Calculated properties

At the DFT-HSE06 level, a Se substitutional (Se_C) in diamond (C) (charge +1, spin 1/2, about Cs symmetry, nucleus: C with 4 C at 1.52 to 1.57 Å, 2.45 Å from the atom with the most spin, mean of 2 alike) shows a smallest-magnitude principal value of the ¹³C hyperfine tensor of 46.0 MHz, a ¹³C hyperfine tensor eigenvalue with the second-largest absolute value of 46.3 MHz, a largest-magnitude principal component of the carbon-13 HFC tensor of 48.6 MHz and a core-polarization correction to the ¹³C Fermi-contact hyperfine coupling of 1.91 MHz.
At the HSE06 on r²SCAN geometries level, an In atom (bonded to 6 O at 2.11 to 2.27 Å) in amorphous In-Zn-O with In:Zn = 5:1 (quenched structure 7, no defects) (remark: such values missed their lab check, which had only other elements; a learned potential made the glass) shows a QCC C_Q for In-115 of 128 MHz.
According to r²SCAN+rVV10, the reaction Ge-Se + H2 → Ge-H + H-Se of one molecule with one Ge-Se bond in a-GeSe (at one 2.48 Å bond picked for a low transition state, with the attacked Ge bonded to 2 Se and 2 Ge, and the leaving Se to 2 Ge at an angle of 86° to the bond, before the molecule comes) (remark: a learned potential made the glass) has an atoms-in-molecules (AIM) charge on the Ge undergoing attack of 0.43 e and a leaving Se Bader charge of -0.54 e.
At the r²SCAN on r²SCAN+rVV10 geometries level, the reaction Si-N + HBr → Si-Br + H-N of one molecule with one Si-N bond in a-Hf2Si2O5N2 (at one 1.78 Å bond picked for a low product and as typical, with the attacked Si bonded to 3 O and 1 N, and the leaving N to 3 Si at angles of 116° and 120° to the bond) (remark: the same calculation in r2SCAN+rVV10 missed its lab check on reaction energies; a learned potential made the glass; the search is unsure in glasses with a metal; the molecule falls apart with next to no barrier) shows a Δ_rE relative to the infinitely separated molecule and glass, negative if exoergic of -0.13 eV.